Computed values

Formula, Space group, System, Method, Remark, Isotropic ²⁷Al hyperfine coupling a [MHz], Axial ²⁷Al hyperfine coupling b (A∥ = a + 2b) [MHz]
wurtzite AlN, P63mc, "Y on Al's site next to Zr on Al's site, charge -1, spin 1, about Cs symmetry, nucleus: Al with 4 N at 1.80 to 1.92 Å, 3.23 Å from the atom with the most spin, mean of 2 alike", DD-PBE0 on HSE06 geometries, sensitive to the k-mesh; the isotropic part lacks core polarization, 9.25, 0.60